Calculated properties

MgSn7O8 [Amm2], 2D sheet, 1-layer-thick film | r²SCAN+D3(BJ) | cleavage energy: 0.46 J/m²